Computed values

- Pt$_4$ZrS$_5$Se$_5$ (Cm, monoclinic), two-dimensional crystal, 1L: r2SCAN+D3(BJ)-ATM (remark: doubtful) electron affinity 4.8 eV
- HfSnGe2O8 (Cmmm), (010) surface, 9.9 Å film: r2SCAN+rVV10 electron affinity 5.3 eV
- Ca$_2$SCl$_2$ (R$\bar{3}$m, rhombohedral), two-dimensional crystal, 1L: HSE06+D3 electron affinity 2.9 eV
- CoV$_2$BaO$_8$ (P$\bar{3}$, trigonal), (10$\bar{1}$0) face, 13.4 Å thick: DFT (r2SCAN) electron affinity 6.7 eV
- Sn$_2$HfS$_6$ (P$\bar{3}$1m, trigonal), two-dimensional crystal, 2 monolayers: r2SCAN+D3(BJ) electron affinity 5.8 eV
- HfCu$_2$SSe$_2$ (C2/m, monoclinic), (001) face, 6.6 Å thick: r2SCAN+D3(BJ) electron affinity 3.7 eV
- Al$_2$InP$_2$As (P6$_3$mc, hexagonal), (10$\bar{1}$0) face, 3.5 Å thick: hybrid DFT (HSE06) electron affinity 2.9 eV
- ordered Cd$_{0.6}$Zn$_{0.4}$Te (I$\bar{4}$m2, tetragonal), (100) face, 8.9 Å thick: DFT (r2SCAN) electron affinity 3.5 eV